Simulation summary

When ScNiAs2 (space group P4/nmm) is calculated with r2SCAN, the ε1 at 633 nm is -5.9 and the dielectric loss factor ε″ at 633 nm wavelength is 17.

When Sc5Mg2Hf (space group I4/mmm) is calculated with r2SCAN, the ε1 at 633 nm is -2.9 and the dielectric loss factor ε″ at 633 nm wavelength is 21.

We ran r2SCAN on La2CoIn (space group P4/mmm) and found that its ε1 at 633 nm is 1.5 and its dielectric loss factor ε″ at 633 nm wavelength is 25.

When Mg3AuZn (space group Imma) is calculated with r2SCAN, the ε1 at 633 nm is -14 and the dielectric loss factor ε″ at 633 nm wavelength is 20.

We ran r2SCAN on Zr3TiSb4 (space group R3) and found that its ε1 at 633 nm is 6.4 and its dielectric loss factor ε″ at 633 nm wavelength is 19.

We ran r2SCAN on Ca3AgSn (space group Cmcm) and found that its ε1 at 633 nm is -8.2 and its dielectric loss factor ε″ at 633 nm wavelength is 12.

We ran r2SCAN on Y10Ge3Si3 (space group P-62m) and found that its ε1 at 633 nm is 5.1 and its dielectric loss factor ε″ at 633 nm wavelength is 17.

We ran r²SCAN+rVV10 on ZrCl (space group R-3m) and found that its ε1 at 633 nm is 10 and its dielectric loss factor ε″ at 633 nm wavelength is 6.7.